Computed values

According to r²SCAN, hexagonal NaSrCu2P2 (space group P-6m2, No. 187) has a volume of 19.8 Å³/atom. According to r²SCAN, rhombohedral Lu3Ta2N5 (space group R-3m, No. 166) has a volume of 11.8 Å³/atom. At the PBEsol with the coupling to phonons level, L12 YAl3 shows a Sommerfeld coefficient γ of 3.50 mJ/(mol K²). In experiments on MoO3 (orthorhombic, Pnma), the density is 4.69 g/cm³ and the cohesive energy is 2136 kJ/mol (atomization energy at 0 K). According to r2SCAN+rVV10, MoO3-II has a density of 4.84 g/cm³, an energy above competing phases of 24 meV/atom and a cohesive energy of 5.71 eV/atom. Experimentally, CdSiP2 (I-42d) has a hole mass of 0.7 m_e (chalcopyrite). At the r2SCAN+rVV10 level, tetragonal CdSiP2 (space group I-42d, No. 122) shows a density-of-states mass of the electrons of 0.37 mₑ, an electron mass in the lightest direction of 0.29 mₑ, an electron mass in the heaviest direction of 0.63 mₑ, an electrons' distance to the next band at their edge of 0.68 eV, a density-of-states mass of the holes of 0.43 mₑ and a hole mass in the lightest direction of 0.32 mₑ. At the r2SCAN+rVV10 level, rhombohedral K4Po2Te (space group R-3m, No. 166) shows a computed band gap of 1.10 eV. At the HSE level, tetragonal KTeSe (space group I-42d, No. 122) shows a computed band gap of 1.56 eV. At the r²SCAN level, rhombohedral PdZr3S6 (space group R-3, No. 148) shows a magnetic moment of 0.00 μB/atom. According to GGA-PBEsol, orthorhombic Ba2Nb2O7 (space group Ima2, No. 46) has a magnetic moment of 0.00 μB/atom. According to r²SCAN, tetragonal HgCdSiTe4 (space group P-42_1m, No. 113) has a computed least direct gap of 1.42 eV. At the r²SCAN level, cubic CdPb3 (space group Pm-3m, No. 221) shows a density of 10.39 g/cm³ and a states at Fermi level of 0.368 per eV per atom. At the r²SCAN level, rhombohedral Hf2Se (space group R3m, No. 160) shows a formation energy of -0.87 eV/atom. According to GGA-PBEsol, orthorhombic RbNa2 (space group Imma, No. 74) has a magnetic moment of 0.00 μB/atom. At the HSE level, tetragonal Si2O(PO4)2 (space group I4/m, No. 87) shows a computed least direct gap of 7.72 eV. At the r2SCAN, of the electrons alone, at long wavelengths level, trigonal Cs3ScV2O8 (space group P-3m1, No. 164) shows a refractive index of 1.865 and a birefringence of 0.075. At the r²SCAN level, trigonal Li2BaCdAs2 (space group P3m1, No. 156) shows a formation energy of -0.93 eV/atom.